## Ge5Si (R32), phosphorus-on-silicon substitution (PSi), 1 of 8 replaced
DFT-LDA results
remark: doubtful: it includes the strain energy of another functional's geometry
ΔE_sub: 0.38 eV

## Mg2Pb5Se7 (P-1), sodium-on-magnesium substitution (NaMg), 1 of 4 replaced
HSE06 hybrid DFT results
remark: doubtful: it includes the strain energy of another functional's geometry
ΔE_sub: 0.90 eV

## Fe4PtPd (F-43m), Mn substituting for Fe, 1 in 16
PET-OMat-S (machine-learned potential) results
ΔE_sub: 0.24 eV

## HgO (P3221), thallium-on-mercury substitution (TlHg), 1 of 12 replaced
HSE06 hybrid DFT results
remark: doubtful: it includes the strain energy of another functional's geometry
ΔE_sub: 0.35 eV

## La2FeSnO6 (R-3), zirconium-on-lanthanum substitution (ZrLa), 1 of 6 replaced
r2SCAN meta-GGA results
remark: not the ground state
ΔE_sub: 1.29 eV

## cubic Sc2O3 (Ia-3), Lu substituting for Sc (site 1 of 2), 1 in 16
SevenNet-0 (machine-learned potential) results
ΔE_sub: -0.25 eV

## Mg4Sc5Al (P4/mmm), cadmium-on-magnesium substitution (CdMg) (14-fold site), 1 of 16 replaced
GGA-PBEsol results
ΔE_sub: -0.61 eV

## D03 Fe3Ga, molybdenum-on-gallium substitution (MoGa), 1 of 8 replaced
r2SCAN meta-GGA results
remark: doubtful
ΔE_sub: 0.66 eV